Computed values

crystal	symmetry	case	theory	remark	result
Sr3CaN2Cl2	Cm	(201) surface	r²SCAN+rVV10	-	surface energy γ 0.7 J m⁻²
Mg3Mn5O16B4	P1, #1	-	r2SCAN	the magnetic order is undecided	maximum atomic magnetic moment μ_max 3.97 Bohr magnetons; μ_0M_s 0.21 T; magnetic energy difference ΔE = E_other − EFM (lowest-energy other order) -40 meV per magnetic atom
Fe20Nb3B6	Fm-3m, #225	-	r2SCAN	-	maximum atomic magnetic moment μ_max 2.47 Bohr magnetons; μ_0M_s 1.60 T; magnitude of the spin polarisation P at the Fermi energy 55 %; magnetic energy difference ΔE = E_other − EFM (lowest-energy other order) 152 meV per magnetic atom
AlGdO3 perovskite	-	-	r2SCAN	without scattering by spins	κph,a (300 K, r2SCAN BTE) 8.64 W m⁻¹ K⁻¹; κph(300 K) parallel to b from the Peierls–Boltzmann equation at the r²SCAN level 9.99 W m⁻¹ K⁻¹; c-axis phonon thermal conductivity κph at T = 300 K (Boltzmann transport equation, r²SCAN meta-GGA) 11.08 W m⁻¹ K⁻¹; average LTC at 300 K excluding isotope scattering, from r2SCAN Boltzmann transport calculations 9.98 W m⁻¹ K⁻¹; maximum directional lattice thermal conductivity at 300 K from the Boltzmann transport equation with r2SCAN 11.08 W m⁻¹ K⁻¹